DFT results

According to LAK on r2SCAN geometries, an O atom (bonded to 2 Ga and 1 Zn; 3.13 Å from the defect) at interstitial H (charge +1; as a hydroxyl; nearest metals Zn at 2.3 Å, Zn at 2.4 Å, In at 2.5 Å, Ga at 2.7 Å and Ga at 3.4 Å) in underdense amorphous InGaZnO₄ of density 5.53 g/cm³ (remark: such values missed their lab check; a learned potential made the glass) has a ¹⁷O quadrupolar coupling constant C_Q of 5.11 MHz.